Calculated properties

When a defect pair of carbon at a substitutional site and bismuth at a substitutional site in Si (charge 0, spin 1/2, about C3v symmetry, nucleus: Si with 4 Si at 2.35 to 2.36 Å, 3.45 Å from the atom with the most spin, mean of 3 alike) is calculated with hybrid DFT (HSE06) (remark: the isotropic part lacks core polarization), the smallest-magnitude principal value of the ²⁹Si hyperfine tensor is -10.6 MHz, the middle principal silicon-29 HFC value by magnitude is -11.2 MHz and the ²⁹Si principal hyperfine coupling constant of largest magnitude is -13.4 MHz.
We ran hybrid DFT (HSE06) on a defect pair of a germanium dopant on a silicon site and a boron dopant on a carbon site in 4H-SiC (4H polytype, charge 0, spin 1/2, on the hexagonal site of Si and the quasi-cubic site of C, about C1 symmetry, nucleus: Si with 3 C at 1.89 to 1.90 Å and 1 B at 1.91 Å, 1.91 Å from the atom with the most spin, mean of 2 alike) (remark: the isotropic part lacks core polarization) and found that its smallest-magnitude principal value of the ²⁹Si hyperfine tensor is 19.5 MHz, its middle principal silicon-29 HFC value by magnitude is 19.9 MHz and its ²⁹Si principal hyperfine coupling constant of largest magnitude is 20.8 MHz.